Simulation summary

Ca1 Mn2 O6 Sn1 (R3) by derived from the RPA on the spins' coupling (on r2SCAN+U's orbitals) -> ΔE_RPA = E(FM) − E(lowest antiparallel order) 19 meV per magnetic atom
Mo1 O5 U1 (Pcca) by derived from the RPA on the spins' coupling (on r2SCAN+U's orbitals) (remark: too small to rank the orders) -> ΔE_RPA = E(FM) − E(lowest antiparallel order) 2.6 meV per magnetic atom
Fe1 Mn2 O6 Ta1 (R3) by derived from the RPA on the spins' coupling (on r2SCAN+U's orbitals) -> ΔE_RPA = E(FM) − E(lowest antiparallel order) 105 meV per magnetic atom
O9 Ti2 V4 (P3̄c1) by derived from the RPA on the spins' coupling (on r2SCAN+U's orbitals) -> ΔE_RPA = E(FM) − E(lowest antiparallel order) 92 meV per magnetic atom